{"compound": "cubic GeTe(110) deposited on Ba₃W₂O₉(011̄2)", "method": "r2SCAN+rVV10 with HSE06 band edges", "band offset VBM(GeTe) − VBM(Ba₃W₂O₉) [eV]": 3.63, "band offset CBM(GeTe) − CBM(Ba₃W₂O₉) [eV]": -1.01}